Calculations on Na3TlI4 (Cmmm) with MACE-MPA-0 (machine-learned potential) yield an energy of formation of -1.2 eV per atom. Calculations on a neutral Se-site vacancy in ZrPtSe2Te2 (P-3m1) (24-site supercell, all Δμ = 0 relative to the elemental phases) with r2SCAN+SOC (remark: doubtful: it includes the strain energy of another functional's geometry) yield a defect formation energy of 3.7 eV. With CHGNet 0.3.0+D3(BJ) (machine-learned potential), we obtain for LaNiO6I (P312) a volume of 14 Å³ per atom. With r²SCAN, we obtain for the (11-20) facet of actinium thallium selenide AcTlSe2 (R-3m) (9.0 Å thick layer) a calculated band gap of 2.2 eV. Calculations on the (1 1 0) facet of Pt-Ag compound Pt5Ag (P4/mmm) (5.9 Å thick layer) with MS-PBEl yield a work function of 5.4 eV. With PBEsol, we obtain for a neutral Ru self-interstitial in La-Ru-Sn compound LaRuSn (C2/m) (calculated in a cell of 36 atoms) a density of states within about 0.4 eV of the Fermi level of 0.585 states/eV per atom. Calculations on a neutral Pt-site vacancy (site 4 of 5) in W-Pt-Pd compound WPt14Pd (P4/mmm) (calculated in a cell of 32 atoms) with LDA (VWN) yield a density of states within about 0.4 eV of the Fermi level of 1.177 states/eV per atom. Calculations on Zn substituting for Al in Mn2CoAl (F-43m) (25% Zn) with PBEsol+DMFT yield a largest lasting moment of a d shell in the paramagnet of 3.193 μB and a largest instantaneous moment of a d shell of 3.439 μB.